First-principles data

According to optB88-vdW//r²SCAN+rVV10, the reaction [C8H20NSi]* + Hf(NMe2)4 → NMe2* + [C8H20NSi]Hf(NMe2)3* (Hf(NMe2)4 = tetrakis(dimethylamido)hafnium) at a full inhibitor layer of butyl(dimethylamino)dimethylsilane (bound by SiMe2(nBu)(NMe2) → SiC8H20N* + ½ H2; 1.9 per nm²), less one molecule per cell, on pristine Ru(0001) (slab cell with a surface area of 1.57 nm²) (remark: not checked against measurements) has a ΔE, separated reactants → adsorbed products of -0.59 eV.
At the rev-vdW-DF2//r²SCAN+rVV10 level, Mo(CO)6 adsorbed on a full inhibitor layer of thiophene (bound by thiophene → C4H3S* + ½ H2; 3.9 per nm²) on bare TiN(100) (1.78 nm² cell) (remark: not checked against measurements; its electronic state is in doubt) shows an adsorption energy of the intact molecule, negative when bound of -0.38 eV.
At the transition-state theory on rev-vdW-DF2//r²SCAN+rVV10 level, the reaction O-H* + MoO2Cl2 → O-MoO2Cl* + HCl at a full inhibitor layer of aniline (bound by aniline + NH2* → C6H6N* + NH3; 3.8 per nm²), less one molecule per cell, on (001)-oriented monoclinic HfO2 with an aminated surface of 3.8 NH2 bridges and 3.8 OH bridges per nm² (surface cell area 1.06 nm², p = 10 Pa) (remark: not checked against measurements; from a constrained structure, not a true saddle; the slab has a lower form; the true top may be higher; with estimated vibrations) shows a log10 of net reaction events per site per second at 250 °C, disregarding competing reactions of -2.3, a log10 of net reaction events per site per second at 400 °C, disregarding competing reactions of -2.0 and a log10 of net reaction events per site per second at 550 °C, disregarding competing reactions of -1.7.
At the transition-state theory on HSE06-D3(BJ)//r²SCAN+rVV10 level, the reaction O-H* + Si(NCO)4 → O-Si(NCO)3* + HNCO on methylated amorphous SiO2 with 2.8 Si-CH3/nm² and 1.4 OH/nm² (model of SiOCH) (surface cell area 1.45 nm², p = 10 Pa) (remark: r2SCAN+rVV10 missed its lab check on sticking probabilities; one patch of a glass that a learned potential made; the slab may have a lower form) shows a log10 of net reaction events per site per second at 150 °C, disregarding competing reactions of -8.1, a log10 of net reaction events per site per second at 250 °C, disregarding competing reactions of -7.1, a log10 of net reaction events per site per second at 350 °C, disregarding competing reactions of -6.4 and a log10 of net reaction events per site per second at 450 °C, disregarding competing reactions of -5.9.
According to rev-vdW-DF2//r²SCAN+rVV10, MoO2Cl2 adsorbed on a full inhibitor layer of aniline (bound by aniline → C6H6N* + ½ H2; 2.7 per nm²) on pristine W(110) (slab cell with a surface area of 1.48 nm²) (remark: not checked against measurements) has an adsorption energy of the intact molecule, negative when bound of -2.43 eV.
At the transition-state theory on HSE06-D3(BJ)//r²SCAN+rVV10 level, the reaction Ge-H* + MoO2Cl2 → Ge-Cl* + MoHO2Cl on Si0.5Ge0.5(100)-(2×1), with one H on each dimer atom (1.22 nm² cell, gas at 10 Pa) (remark: not checked against measurements; one random arrangement of the alloy) shows a 250 °C desorption rate constant of the gaseous product, as log10(k/s⁻¹) of 11.9.
According to transition-state theory on r²SCAN+rVV10, the reaction [C4H9O3P]H* + MoCl5 → [C4H9O3P]MoCl4* + HCl at a full inhibitor layer of butylphosphonic acid (bound by BuPO3H2 → PC4H10O3* + ½ H2; 4.8 per nm²) on pristine Pt(111) (surface cell area 1.67 nm², p = 10 Pa) (remark: not checked against measurements; a chelated product may be lower; from a constrained structure, not a true saddle; the products lie above the transition state; with estimated vibrations) has a log10 of net reaction events per site per second at 250 °C, disregarding competing reactions of -2.4, a log10 of net reaction events per site per second at 400 °C, disregarding competing reactions of -1.6 and a log10 of net reaction events per site per second at 550 °C, disregarding competing reactions of -1.1.
At the transition-state theory on HSE06-D3(BJ)//r²SCAN+rVV10 level, the reaction MoF6 → MoF5* + F* at a full inhibitor layer of ethanol (bound by EtOH + OH* → C2H5O* + H2O; 5.4 per nm²), less one molecule per cell, on amorphous Al2O3 with 7.2×10¹⁴ OH/cm² (surface cell area 1.11 nm², p = 10 Pa) (remark: not checked against measurements; one patch of a glass that a learned potential made; the inhibitors move aside, over an unknown barrier; the slab has a lower form; with estimated vibrations) shows a log10 of the surface reaction rate constant relative to the adsorbed state, k in s⁻¹, T = 400 °C of 2.6.
According to r²SCAN+rVV10, the reaction Ru(EtCp)(dmpd) → C14H19Ru* + H* (by C-H scission; Ru(EtCp)(dmpd) = (2,4-dimethylpentadienyl)(ethylcyclopentadienyl)ruthenium) at a full inhibitor layer of butanethiol (bound by BuSH → C4H9S* + ½ H2; 6.1 per nm²), less one molecule per cell, on pristine Cu(111) (slab cell with a surface area of 1.48 nm²) (remark: not checked against measurements; an unconfirmed saddle) has a transition-state energy relative to the separated reactants of 2.65 eV, an activation barrier relative to the adsorbed state of 3.29 eV and a change in transition-state energy due to the inhibitor (inhibited − uninhibited, most favorable site on each) of 2.73 eV.
At the transition-state theory on rev-vdW-DF2//r²SCAN+rVV10 level, the reaction [C4H11O3Si]H* + MoCl5 → [C4H11O3Si]MoCl4* + HCl at a full inhibitor layer of butyltrihydroxysilane (bound by Si(nBu)(OH)3 → SiC4H11O3* + ½ H2; 5.2 per nm²) on bare Mo(110) (1.54 nm² cell, gas at 10 Pa) (remark: not checked against measurements; an unconfirmed saddle; each molecule is taken to wait as the bound ion; the adsorbed precursor is ionized, so this holds only at about one per cell; the reference layer relaxed to a lower form; with estimated vibrations) shows an Arrhenius activation energy of the reaction from the adsorbed state at 400 °C of 1.69 eV and a log10 of the surface reaction rate constant relative to the adsorbed state, k in s⁻¹, T = 400 °C of -0.6.
According to transition-state theory on r²SCAN+rVV10, the reaction Si-H* + Ru(tmm)(CO)3 → Si-Ru(CO)3(tmm·H)* (Ru(tmm)(CO)3 = tricarbonyl(trimethylenemethane)ruthenium) on dimerized Si(100)-(2×1) slab bearing one NH2 per dimer along one side of the row and one H per dimer along the other (surface cell area 1.18 nm², p = 10 Pa) (remark: this method missed its lab check on sticking probabilities; from a constrained structure, not a true saddle; the product can fall back, so it assumes a further step that takes 1 s; with estimated vibrations) has a log10 of net reaction events per site per second at 150 °C, disregarding competing reactions of -16.3, a log10 of net reaction events per site per second at 250 °C, disregarding competing reactions of -13.5, a log10 of net reaction events per site per second at 350 °C, disregarding competing reactions of -11.5 and a log10 of net reaction events per site per second at 450 °C, disregarding competing reactions of -10.7.
At the transition-state theory on rev-vdW-DF2//r²SCAN+rVV10 level, MoCl5 adsorbed on a full inhibitor layer of ethanol (bound by EtOH → C2H5O* + ½ H2; 5.4 per nm²) on pristine Co(0001) (surface cell area 1.47 nm², p = 10 Pa) (remark: not checked against measurements; it binds more strongly between the inhibitors; the adsorbed precursor is ionized, so this holds only at about one per cell; with estimated vibrations) shows a common logarithm of the fraction of sites occupied by the intact molecule at equilibrium at 400 °C, disregarding reactions of -2.7.